crystal, space group, system, theory, remark, result
a-In-Zn-O (cation ratio In:Zn = 1:3), -, "12 non-hydroxyl O atoms (those within 4 Å of the defect) at interstitial H (charge -1; as a hydroxyl; nearest metals Zn at 2.3 Å, Zn at 2.5 Å, Zn at 2.7 Å, In at 2.7 Å and In at 2.7 Å)", r²SCAN, "not checked against measurements; a learned potential made the glass; it may ionize in a larger cell; metals trap two of the electrons, and in HSE06 such forms are almost never as stable as charge +1; without the cell's charged background, about 0.2 eV higher per unit of positive charge", site-averaged initial-state O 1s CLBE shift relative to the same sites without the defect -0.25 eV
"hydroxylated α-Al2O3(0001), with 15.3 bridging OH per nm²", -, "C atom (bonded to N and 3 C) of intact adsorbed Ta(NtBu)(NMe2)3, coverage 0.73 per nm²", PBEsol ΔSCF on r2SCAN+rVV10 geometries, "its lab check passed, but had no case like this", "E_B(C 1s) (adsorbate-free surface E_vac = 0, calibrated to one experimental line) 290.03 eV"
"(010)-oriented β-Ga2O3 with a hydroxylated surface (terminal OH: 5.8 × 10¹⁴ cm⁻², bridging OH: 5.8 × 10¹⁴ cm⁻²)", -, "O atom (in C4H13N2OSn; bonded to H and Sn, and to Ga of the surface) of the adsorbed product of the step O-Sn(NMe2)3* + H2O → O-Sn(NMe2)2(OH)* + HNMe2 (earlier: Sn(NMe2)4 binds at O-H and loses NMe2 as HNMe2), surface coverage 0.73 nm⁻²", r2SCAN ΔSCF on r2SCAN+rVV10 geometries, not checked against measurements; the product may have lower forms, "O 1s binding energy shift relative to O bonded to 2 H in gas-phase H2O -3.16 eV; O 1s BE shift, initial-state part (reference: O bonded to 2 H in gas-phase H2O) 0.17 eV; final-state contribution to the O 1s core-level shift relative to O bonded to 2 H in gas-phase H2O -3.33 eV"
diamond (carbon), -, "substitutional Ge impurity next to a lattice vacancy (GeC–VC), charge +1, spin 1/2, about C2h symmetry, nucleus: C with 3 C at 1.51 to 1.53 Å and 1 Ge at 2.02 Å, with the most spin, mean of 2 alike", r2SCAN on HSE06 geometries, -, spin density integrated over the atom's Voronoi cell 0.212 electrons
nickel (Ni), Fm-3m, "B interstitial migration, ferromagnetic phase", PBEsol on rescaled RPBE geometries, the same calculation in RPBE missed its lab check on diffusivities, migration energy for three-dimensional diffusion excluding zero-point energy 1.51 eV; migration energy E_m for three-dimensional diffusion including RPBE ZPE 1.47 eV
bare monoclinic HfO2(001), -, "surface Hf atom (bonded to 6 O and H; 1.0 Å below the adsorbate-free surface's top heavy atom) beside reacted Si2H6 (split into H5Si2 (on Hf and O) and H (on Hf)), coverage 0.95 per nm²", r2SCAN ΔSCF on r2SCAN+rVV10 geometries, "its lab check passed, but had no case like this; the surface is metastable, as it has a lower form; other products may be lower; less sure for a transition metal in a compound", Hf 4f7/2 core-level shift with respect to the substrate line -0.24 eV; initial-state contribution to the Hf 4f7/2 core-level shift relative to the substrate peak -0.30 eV; final-state component of the Hf 4f7/2 CLS (referenced to the substrate line) 0.06 eV
ruthenium monoaluminide (RuAl), Pm-3m, "substitutional Ni on the Ru sublattice at an anti-phase boundary on (112), 1/2[11-1] translation, with the structure then moved off ideal parallel to the fault plane", PBEsol on r2SCAN geometries, not checked against measurements, "E_seg at the near-fault site favoured by r2SCAN but not by this method, negative for binding 0.247 eV"
low-density a-SiO2, -, "reaction Si-O + HCl → Si-Cl + H-O of one molecule with one Si-O bond, for one 1.62 Å Si–O bond chosen for its low-energy transition state, attacked Si coordinated by 4 O, leaving O by 2 Si, Si–O–Si angle 123°", r2SCAN on r2SCAN+rVV10 geometries, the same calculation in r2SCAN+rVV10 missed its lab check on reaction energies; the glass is a bond-switching model; the attacked bond doesn't fully break, reaction energy relative to the gas-phase molecule and the pristine glass (negative = exothermic) 0.67 eV
Mo(110) (clean), -, "band of the up-and-down vibration of H bonded to three Mo (mixed with the in-plane vibration of H bonded to three Mo; one mode per cell) at the reacting site before the step C5H5* + H* → CpH (earlier: CpH dissociates at a bond to H), supercell cross-section 1.1 nm²", r2SCAN+rVV10, not checked against measurements, "integrated IR absorption intensity per cell, polarised along the surface normal 0.9 km/mol"
the reaction Ti(CH3)Cl3* + H* → TiCl3* + CH4* on Si/Ti-terminated Ti5Si3(0001), -, -, harmonic transition-state theory on optB88-vdW//rev-vdW-DF2, the same calculation in rev-vdW-DF2 missed its lab check on barriers; the program warned about an electronic state; a much lower path may exist, "log10 of the forward rate constant in s⁻¹ at 200 °C, per site at unit coverages -7.3; log10 of the forward rate constant in s⁻¹ at 300 °C, per site at unit coverages -3.7; log10 of the forward rate constant in s⁻¹ at 400 °C, per site at unit coverages -1.2; log10 of the reverse reaction rate per site in s⁻¹ at unit coverages and 300 °C -5.8"
a 4-atom Sn cluster on monolayer WS2, -, unreacted with the surface, RPA@PBEsol//r2SCAN+rVV10, the flat form isn't level; not checked against measurements; its convergence wasn't tested, relative energy of the upright or heaped isomer with respect to the flat-lying isomer 0.30 eV
4H-carborundum, -, "F substituting for C next to Sc substituting for Si (FC–ScSi), 4H polytype, charge 0, C1 but nearly Cs symmetry, atom: the defect's F, with 1 Si and 1 Sc as neighbours", r²SCAN, -, Einstein frequency along the stiffest axis (all other atoms fixed) 705 cm⁻¹; Einstein wavenumber along the intermediate principal axis (all other atoms fixed) 283 cm⁻¹; Einstein wavenumber along the softest principal axis (all other atoms fixed) 188 cm⁻¹
wurtzite aluminium nitride, -, "Zr substituting for Al next to Zr substituting for Al (ZrAl–ZrAl), charge +1, spin 1/2, about Cs symmetry, nucleus: Zr with 4 N at 2.04 to 2.09 Å, part of the defect and with the most spin, mean of 2 alike", HSE06, "hardly checked against measurements for such a metal; much of the isotropic part may be the PAW potential's error; the isotropic part is numerically unsure by about 3 MHz; the orbital term is left out, and may be large; the isotropic part lacks core polarization", ⁹¹Zr isotropic hyperfine coupling constant -11.2 MHz
a-In-Ga-O (cation ratio In:Ga = 2:1), -, "In atom (bonded to 6 O; 3.02 Å from the defect) at an O vacancy holding one H (charge -1; as H on metal; the missing O was bonded to 2 In and 1 Ga; nearest metals Ga at 1.5 Å, In at 2.0 Å, In at 2.6 Å, In at 3.2 Å and Ga at 3.2 Å)", r²SCAN, "such values missed their lab check, which had only other elements; a learned potential made the glass; it may ionize in a larger cell; metals trap two of the electrons, and in HSE06 such forms are almost never as stable as charge +1", ¹¹⁵In C_Q 234 MHz; electric field gradient asymmetry parameter 0.58
reaction H2* → 2 H* on Ru(10-15) precovered with 1.8 chd per nm², -, "1.69 nm² cell, chd: 1,3-cyclohexadiene", rev-vdW-DF2, -, "TS bond distance of the cleaving H–H bond 1.07 Å; magnitude of the TS imaginary frequency with the slab atoms held fixed 588 cm⁻¹; Q_ads^TS (Bader, net) -0.17 e"
gaseous Co(acac)(C4H6), -, name: (acetylacetonato)(butadiene)cobalt, binary-encounter-Bethe (BEB) theory on G0W0 levels//ωB97X-D3(BJ), not checked against measurements; spin-contaminated, electron-impact TICS at 50 eV 28.1 Å²; electron-impact TICS at 70 eV 30.3 Å²; electron-impact TICS at 100 eV 30.2 Å²; electron-impact TICS at 200 eV 25.0 Å²; electron-impact TICS at 500 eV 15.3 Å²; electron-impact TICS at 1000 eV 9.48 Å²
Ga_Ru substitutional defect in amorphous Ru80P20, -, average over sites, r²SCAN, a learned potential made the glass, Bader charge on the Ga atom 0.50 e; Bader volume of Ga 11.6 Å^3; magnetic moment per Ga atom 0 Bohr magnetons; distance from Ga to its nearest neighbor 2.52 Å
Hf(CH2)(CH3)Cp2 adsorbed on Hf/N-terminated HfN(100), -, -, rev-vdW-DF2, -, "Bader charge on the adsorbate (net) -0.70 e; adsorbate-induced work function change, one adsorbate per 1.54 nm² -0.13 eV; highest harmonic wavenumber of the adsorbate 3160 cm⁻¹"
In3AlAs4, P-43m, "interstitial Fe, an ordered alloy", r2SCAN+rVV10 with HSE06 band edges, a lower state may be missing, ZPL position for hole capture by a center of charge +1 0.55 eV; relaxation energy for hole capture in charge state +1 0.51 eV; mean phonon energy E_ph for capture of a hole by the +1 charge state 14 meV; lower limit of the Huang-Rhys parameter for hole capture at q = +1 36.7; classical barrier height E_b for nonradiative h⁺ capture at q = +1 0.00 eV
indium gallium zinc oxide (InGaZnO4), P2/m, "O vacancy next to the O vacancy (VO–VO), Ga and Zn ordered in rows, charge +1, spin 1/2, on the O site with 3 In and 1 Zn at a mean 2.12 Å and the O site with 3 In and 1 Zn at a mean 2.12 Å, about C2h symmetry, nucleus: O with 2 Ga at 1.90 to 1.91 Å and 1 Zn at 1.95 Å, 3.21 Å from the atom with the most spin, mean of 2 alike", HSE06, this charge is never the stable one, PAW-sphere p spin population of the atom 0.014 electrons
gaseous GaMe2(dmae), -, name: (2-dimethylaminoethoxo)dimethylgallium, binary-encounter-Bethe (BEB) theory on G0W0 levels//ωB97X-D3(BJ), not checked against measurements, electron energy E_max at peak ionization cross section 77 eV
amorphous oxide with a metal composition of In:Ga:Zn = 1:1:2, -, O atom (of those within 4 Å) whose 1s level changes most at an O vacancy (charge 0), r²SCAN, such values missed their lab check; a learned potential made the glass; some sites may ionize in a larger cell; some sites aren't minima in HSE06; some sites include a lasting rearrangement of the glass, "⟨abs(C_Q)⟩ of ¹⁷O over 3 sites bonded to 1 In, 1 Ga and 1 Zn 5.08 MHz; ⟨abs(C_Q)⟩ of ¹⁷O over 7 sites bonded to 1 In, 1 Ga and 2 Zn 2.87 MHz"
amorphous ZnSnO3, -, "reaction Sn-O + NH3 → Sn-NH2 + H-O of one molecule with one Sn-O bond, at one 2.06 Å bond picked as typical, with the attacked Sn bonded to 6 O, and the leaving O to 2 Zn and 2 Sn at angles of 91°, 98° and 104° to the bond", r2SCAN+rVV10, a learned potential made the glass; other bonds change too; the attacked bond doesn't fully break; includes a lasting rearrangement of the glass, ZPE-corrected minus uncorrected reaction energy (both measured from the free gas and the empty glass) 0.15 eV
vanadium mononitride (VN), P-6m2, La substituting for vanadium (La_V), RPBE on r2SCAN geometries, not checked against measurements, "La impurity formation energy, referenced to bulk La and bulk V 6.89 eV"
initially unpassivated silver (100) surface with fluorine adsorbed to an areal density of 6.0 atoms/nm², -, 1.33 nm^2 surface supercell, r2SCAN+rVV10, -, "mean QTAIM (Bader) atomic charge in the starting surface, surface Ag subsequently bonded to 2 added F -0.02 e; mean Bader charge of surface Ag bonded to 2 added F, after modification 0.32 e; mean Ag–Ag back-bond length before modification, for back bonds that stay intact, surface Ag bonded to 2 of the added F 2.870 Å; average length of the unbroken Ag–Ag back bonds after surface modification, for surface Ag atoms with 2 added F attached 2.879 Å"
baddeleyite (zirconium oxide), -, "Ga substituting for Zr next to Ta substituting for Zr (GaZr–TaZr), charge -1, spin 1/2, about C1 symmetry, nucleus: Zr with 7 O at 2.06 to 2.33 Å, 3.27 Å from the atom with the most spin", DD-PBE0 on HSE06 geometries, not checked against measurements, ⁹¹Zr quadrupole coupling constant C_Q 20.4 MHz
a-Ga-Zn-O (cation ratio Ga:Zn = 2:1), -, "Ga atom (bonded to 5 O; 2.49 Å from the defect) at interstitial H (charge -1; as H on metal; nearest metals Ga at 1.5 Å, Zn at 2.4 Å, Ga at 2.5 Å, Ga at 2.9 Å and Ga at 3.3 Å)", LAK on r2SCAN geometries, such values missed their lab check; a learned potential made the glass; usually not the lowest form at this charge, ⁷¹Ga quadrupolar coupling constant C_Q 22.1 MHz
cristobalite-like germanium(IV) selenide, I-42d, B substituting for Se (BSe), r2SCAN+rVV10 with HSE06 band edges, a charge may not be stable, trap level E_t − E_v (-1/-2) 1.76 eV; trap depth E_c − E_t (-1/-2) 0.61 eV; trap level E_t − E_v (-2/-3) 1.99 eV; trap depth E_c − E_t (-2/-3) 0.38 eV
"initially bare Si(100), with buckled dimers (p(2×2)), then modified (added Cl: 8.5 per nm²)", -, "recoil ejection of Cl from the surface, kick along the outward normal to the Cl atom, which has 1 Cl-Si bond to the surface and is outermost, 1.18 nm² cell at 0 K", RPBE on r2SCAN geometries, the same calculation in r2SCAN missed its lab check on differences between elements' cohesive energies, rigid dissociation energy for loss of neutral Cl (no atoms relaxed) 4.03 eV
gaseous TaOCl, -, name: chlorooxotantalum, binary-encounter-Bethe (BEB) theory on G0W0 levels//ωB97X-D3(BJ), not checked against measurements; a ground state's spin is unsure; spin-contaminated; lacks the spin-orbit correction, electron-impact ionisation rate coefficient for Maxwellian electrons at kT = 2 eV 5.5e-16 m³/s; electron-impact ionisation rate coefficient for Maxwellian electrons at kT = 3 eV 3.4e-15 m³/s; electron-impact ionisation rate coefficient for Maxwellian electrons at kT = 5 eV 1.8e-14 m³/s; electron-impact ionisation rate coefficient for Maxwellian electrons at kT = 10 eV 8e-14 m³/s
β-trisilicon tetranitride, P63/m, "Al substituting for Si next to C substituting for Si (AlSi–CSi), most stable configuration of each charge state", HSE06, the pair may not be bound; its two charges lie on unlike sites or axes; not checked against measurements, "trap level E_t − E_v (-1/-2) 4.63 eV; shift per unit pressure of the (-1/-2) defect level measured from the valence band edge, E_T − E_V 49 meV/GPa; pressure coefficient of the energy separation from the (-1/-2) level up to the CBM -35 meV/GPa"
the reaction AlH3(N(CH3)3)* → AlH3* + N(CH3)3* on Al/Cu-terminated η2-CuAl(001) (axes b < c < a), -, -, RPBE//rev-vdW-DF2, the saddle has no imaginary mode on a rigid slab, activation barrier relative to the adsorbed reactant 1.31 eV; apparent activation energy relative to the gas-phase reactant 0.01 eV